{"formula": "FeNb2O6 (ferrous niobate)", "sg": "C2/m", "case": "(0 0 1) surface plane, 11.9 Å slab", "xc": "r2SCAN+rVV10", "surface energy γ [J/m^2]": 1.27}
{"formula": "ordered Mg0.25Zn0.75Te (11-20) surface", "sg": "P3m1", "case": "4.3 Å slab", "xc": "PET-OMAD-S+D3(BJ) (machine-learned potential)", "surface energy γ [J/m^2]": 0.48}